{"formula": "intermetallic La3Au3Bi4", "sg": "I-43d", "case": "temperature: 900, bands: hse06, doping: 20", "xc": "r2SCAN's bands fitted to HSE06's (without spin-orbit coupling)", "E_g (HSE06) of the input bands (negative values indicate overlap) [eV]": 0.75}